DFT results

trigonal Al1 Mo1 Si1 (space group P3212, #153); DFT (PBEsol); N(E) within ~0.2 eV of EF: 0.534 states/eV per atom
cubic Co1 Gd3 Sn1 (space group Pm-3m, #221); r2SCAN meta-GGA; N(E) within ~0.2 eV of EF: 0.652 states/eV per atom; spin polarization near EF: 56.76 %; Hill-averaged shear modulus GH: 29.52 GPa; E_Hill: 75.44 GPa; elastic stiffness coefficient c11: 92.42 GPa; elastic stiffness coefficient c12: 38.69 GPa
hexagonal N1 Sb1 V2 (space group P63/mmc, #194); PBEsol+DMFT; calculated bandgap: 0.00 eV
trigonal Au2 Ca1 Ge2 Y1 (space group P-3m1, #164); HSEsol; calculated bandgap: 0.00 eV